Compound, Symmetry, Case, Theory, Remark, Relaxed cleavage energy (sum over both faces) [J m-2]
Ru, P63/mmc, "cleavage through a sheet of interstitial H in the (0001) plane, 7.9 H per nm² or 1 per 2 primitive cells of the plane, neutral cell, cut between atomic planes 2.13 Å apart", r²SCAN+rVV10 on r²SCAN geometries, not checked against measurements, 5.29
Cu, Fm-3m, "cleavage through a sheet of Rh on Cu sites in the (100) plane, 3.92 Rh per nm² or 1 per 4 primitive cells of the plane, neutral cell, cut between atomic planes 1.79 Å apart", r²SCAN+rVV10 on r²SCAN geometries, not checked against measurements, 4.31